Calculated properties

TiAl3-type Pd$_{3}$In, at 2.5 GPa
functional: r²SCAN
dilatation ΔV/V: -1.481 %

tetragonal MgZnS$_{2}$ (magnesium zinc sulfide) (I-42d, no. 122), at 2 GPa
functional: HSE06
theoretical direct band gap: 4.074 eV